First-principles data

At the binary-encounter-Bethe (BEB) theory on Hartree-Fock orbitals with an ωB97M-V threshold level, gaseous Mo(NtBu)F2 (name: (tert-butylimido)difluoromolybdenum) (remark: not checked against measurements) shows a total electron ionization cross section at 10 eV of 0.0895 Å² and a total electron ionization cross section at 12 eV of 0.312 Å².
According to RPBE, Mo diffusion along the coincidence interface of Rh(111) with N-terminated TiN(111) (matched at 16:13 surface cells, rotated by 13.9°, TiN strained by -0.4% and -0.4%) (remark: the same calculation in r2SCAN missed its lab check; an idealized interface) has an E_segr vs the solute in its ground-state site in bulk Rh (<0 = bound) of -0.47 eV.
According to r²SCAN + Landauer transport, Sn at a (11-22)[1-100] STGB in hcp Ru (occupying Ru lattice sites, 4.23 solutes per nm²) (remark: this method missed its lab check on pure metals' clean boundaries; may not be converged) has an increase in resistance-area product over the clean boundary of 0.29 fΩ m², a resistance-area product of 0.682 fΩ m², a mean electron reflectivity of 53.4 % and an area-normalized Landauer conductance of 0.7825 ×10¹⁵ S/m².
According to r²SCAN+rVV10, a C atom (in C4H10AlO; bonded to 3 H and C; one of 2 alike) of the adsorbed product of the step AlMe2(OiPr) → AlMe(OiPr)* + Me* on bare wurtzite ZnO(10-10) (coverage 0.75 per nm²) (remark: the product may have lower forms) has a bond length d(C-H) of 1.09 angstrom, an interatomic distance between bonded C atoms of 1.51 angstrom and a height relative to the topmost heavy atom of the surface before adsorption of 2.9 angstrom.
At the PBE0-D3(BJ) on r²SCAN+rVV10 geometries level, one H2O molecule in ZnSnO₃ (amorphous) (remark: not checked against measurements; a learned potential made the glass; for the intact gas, which may also react with the glass; may be too low, as a cell with no path isn't counted; in some cells the energy may include a settling of the glass, or a lower site may be missing) shows a barrier to diffusion (highest point of the easiest path through the glass, relative to the lowest site, median from one cell) of 2.96 eV.
At the PBEsol on HSE06 geometries level, the F_{N}–In_{Ga} complex in alpha-GaN (charge +1, spin 1/2, about Cs symmetry, nucleus: Ga with 4 N at 1.93 to 1.95 Å, 3.26 Å from the atom with the most spin, mean of 2 alike) (remark: this charge is never the stable one) shows a N↑ − N↓ in the atom's Voronoi cell of 0.006 electrons.
At the HSE06 on r²SCAN geometries level, an O atom (bonded to 2 Ga and 1 Zn; 3.63 Å from the defect) at interstitial H (charge -1; as a hydroxyl; nearest metals Ga at 2.5 Å, Ga at 2.8 Å, Ga at 2.8 Å, Ga at 2.8 Å and Zn at 3.2 Å) in amorphous gallium zinc oxide with an atomic Ga:Zn ratio of 5:1 (remark: such values missed their lab check; a learned potential made the glass; metals trap two of the electrons) shows a nuclear quadrupole coupling constant C_Q of ¹⁷O of 5.98 MHz.
At the HSE06 + one-dimensional multiphonon theory level, Si on Hf's site in HfO2 (space group Pca21) (net spin 1 μB at charge +1 and 0 μB at charge 0) (remark: from an extrapolated curve; near or past the s-wave limit, so it only shows fast capture; such values missed their lab check badly, and real capture can be far faster) shows a direct nonradiative multiphonon hole capture cross section at T = 300 K, initial charge state 0 of 4.9e-15 cm², a direct nonradiative multiphonon hole capture cross section at T = 450 K, initial charge state 0 of 5.6e-15 cm², a hole trapping coefficient at 300 K via direct multiphonon emission, trap charge state 0 prior to capture of 3.1e-08 cm³/s and an activation energy of the hole capture cross section near 300 K for charge state 0 of 0.01 eV.
At the r²SCAN+rVV10 level, the short-circuited V/PbZr₀.₅Ti₀.₅O₃/V heterostructure (tetragonal P4mm film, all layers (001)-oriented) (16 cation planes thick, ending in (Zr,Ti)O2 below and PbO above, ordered alloy, bcc V strained to fit the film, single domain, polarized toward the top interface) (remark: not checked against measurements; the electrode is strained by up to 5.3%; a band edge is near the Fermi level in r2SCAN+rVV10, so carriers may spill into the film) shows a mid-film out-of-plane polarization as a fraction of the bulk value of 105 %.
At the DFT (r2SCAN) level, rutile-phase GeO₂ (space group P42/mnm) with 2.08% of the O atoms replaced by Cl (1.5×10²¹ cm⁻³) (periodic array of neutral dopants, at the undoped r2SCAN lattice, site symmetry mm2) (remark: not checked against measurements) shows a mean nearest-neighbour distance of chlorine of 2.177 angstrom, a minimum nearest-neighbor bond length d_min of Cl of 2.167 angstrom, a length of the longest bond between chlorine and its nearest neighbours of 2.182 angstrom, a Cl off-center displacement of 0.09 angstrom and an average nearest-neighbor distance of the replaced atom in the undoped crystal of 1.888 angstrom.
According to optB88-vdW//rev-vdW-DF2, the reaction Zr(CH3O)(MeCp)2(CH3)(g) + 3 Al(CH3)3(g) → ZrAl3(s) + 7/3 cyclo[C(CH2)CHCHCHCH](g) + CO(g) + 1/2 H2(g) + 8 CH4(g) (remark: this method missed its lab check, putting depositions too far uphill) has an electronic energy change of the reaction, ΔE of 2.39 eV, a Gibbs reaction energy at 200 °C, all gases at 1 bar each of -1.92 eV, a Gibbs reaction energy at 300 °C, all gases at 1 bar each of -2.75 eV and a Gibbs reaction energy at 400 °C, all gases at 1 bar each of -3.55 eV.
According to DFT (r2SCAN), an In atom (bonded to 6 O; 3.60 Å from the defect) at an O vacancy holding two H (charge 0; as two H on metals; the missing O was bonded to 3 In and 1 Ga; nearest metals Ga at 1.9 Å, In at 2.3 Å, In at 2.4 Å, In at 2.8 Å and Zn at 3.3 Å) in InGaZnO₄ (amorphous, low density, 5.53 g/cm³) (remark: such values missed their lab check, which had only other elements; a learned potential made the glass; includes a lasting rearrangement of the glass; the sign means little, as η is near 1) has a ¹¹⁵In nuclear quadrupole coupling constant (C_Q) of 217 MHz and an EFG tensor asymmetry of 0.99.